Q: What does HSE06 give for V2MgSr2O8 (R-3m, #166) (remark: doubtful: the cell and its end members may not have kept one structure)?
A: The E_mix (ref. Sr3V2O8 and Mg3V2O8, both R-3m) is 101 meV per atom.